clean TiN(100), P atom (bonded to 3 H, and to Ti of the surface) of intact adsorbed PH3, adsorbed at an areal density of 0.86/nm² by r2SCAN on r2SCAN+rVV10 geometries -> ground-state Bader charge of P 1.41 e, net Bader charge of the core-ionized phosphorus atom, core-hole charge included 0.21 e, extra electrons in the adsorbate's Bader volumes with the core hole relative to the ground state (overestimate of charge transfer) 0.84
clean Rh(111), P atom (in HP; bonded to H, and to 3 Rh of the surface) of reacted PH3 (split into HP (on Rh) and 2 × H (on Rh)), adsorbed at an areal density of 1.01/nm² by r2SCAN on r2SCAN+rVV10 geometries (remark: other products may be lower) -> ground-state Bader charge of P 0.66 e, net Bader charge of the core-ionized phosphorus atom, core-hole charge included -0.15 e, extra electrons in the adsorbate's Bader volumes with the core hole relative to the ground state (overestimate of charge transfer) 1.35
zinc-blende InP [F-43m], vacancy of In next to a vacancy of P, charge 0, atom: P with 3 In at 2.52 to 2.54 Å, 2.2 Å from the defect by r2SCAN -> ground-state Bader charge of P -0.67 e, Bader charge difference Δq of P (defective minus pristine crystal) 0.15 e